Computed values

## LISe (LiInSe₂) [Fd3̄m, no. 227]
r²SCAN+rVV10 results
ΔE_f: -0.99 eV/atom

## PbAl6P6Se2S24 [P1]
r²SCAN+rVV10 results
ρ: 2.54 g cm⁻³
energy above the convex hull of competing phases: 44 meV/atom
E_coh per atom: 3.86 eV/atom